1. hexagonal Cu2NiSe3 [P-6m2], at 1.5 GPa: SevenNet-l3i5 (machine-learned potential) average volume per atom 19.3 Å³ per atom
2. monoclinic titanium orthosilicate (TiSiO4) [P2]: r2SCAN (remark: doubtful) conduction-band effective mass 1.83 m_0
3. trigonal SnSi5C6 [P3m1], under biaxial strain of -1.6% in the (0001) plane: PBEsol computed minimum direct energy gap 2.265 eV
4. triclinic Re3S4Cl [P-1]: PBE0@PBE computed band gap 2.56 eV